Computed values

Calculations on In_Hf near the a-HfO$_2$/a-InGa$_3$Zn$_2$O$_8$ interface (within a-HfO$_2$, 1.5 Å beyond interface 1, first shell of 5 O) with HISS (remark: one site in one model; the same calculation in HSE06 missed its lab check) yield a 0/-1 trap level above the valence band edge of amorphous InGa$_3$Zn$_2$O$_8$ of 1.11 eV.